First-principles data

r²SCAN predicts that a (010)-oriented surface of monoclinic Sr₂Ga₂Ge (strontium gallium germanide) (#12) (thickness t = 4.2 Å) has a vacuum work function of 2.79 eV.
DFT-LDA predicts that a tetragonal Sr₂Ti₂Bi₂OF₂(100) slab (#139) (thickness t = 8.1 Å) has a vacuum work function of 2.34 eV.
vdW-DF3-opt1 predicts that the (110) surface of MgAu7Al2 (I4/mmm) (8.5 Å film) has a vacuum work function of 4.82 eV.
HISS gives a (110)-oriented surface of orthorhombic HfTaW₂Si₂ (hafnium tantalum tungsten silicide) (#42) (thickness t = 6.5 Å) a vacuum work function of 4.14 eV.
GAM gives a hexagonal ordered Zr₀.₅Ti₀.₅B₂(112̄0) slab (#191) (thickness t = 7.7 Å) a vacuum work function of 3.97 eV.
GGA-PBEsol gives a (10-10) film of ScPd2Sn (about 12 Å thick (on the ordered crystal's own axes), with Ni for the outermost Pd) a vacuum work function of 3.80 eV.
rev-vdW-DF2 gives a 2D sheet of trigonal HfNbSnS₆ (hafnium niobium tin sulfide) (#149) (2 layers thick) a vacuum work function of 6.00 eV.
HSE predicts that the (001) surface of HfPtPd2 (Cmcm) (4.6 Å film) has a vacuum work function of 4.93 eV.
GGA-PBEsol predicts that the (100) surface of Ti2RuCoSi2 (Pmn21) (7.6 Å film) has a vacuum work function of 4.52 eV.
HSE gives a (001)-oriented surface of orthorhombic SrGa₂Al intermetallic (#62) (thickness t = 11.4 Å) a vacuum work function of 3.48 eV.
r²SCAN predicts that the (110) surface of Fe8Zn (I4/mmm) (11.9 Å film) has a vacuum work function of 4.77 eV.
r²SCAN predicts that a (110)-oriented surface of tetragonal Ta₈Mo intermetallic (#139) (thickness t = 13.9 Å) has a vacuum work function of 4.83 eV.
r²SCAN gives a (001)-cut slab of MoNi₂ intermetallic (~8 Å thick ({0001} of the parent hexagonal lattice), outermost Ni replaced by Cu) a vacuum work function of 4.82 eV.
HSE gives a (0001)-oriented surface of rhombohedral La₂Pd₆Al intermetallic (#166) (thickness t = 11.6 Å) a vacuum work function of 4.10 eV.
DFT-LDA predicts that a (110)-oriented surface of tetragonal LaSc₅Zn₄ intermetallic (#123) (thickness t = 9.4 Å) has a vacuum work function of 3.69 eV.
HISS predicts that a (100)-oriented surface of orthorhombic La₃Ni₂Ge₂ (lanthanum nickel germanide) (#71) (thickness t = 8.5 Å) has a vacuum work function of 3.09 eV.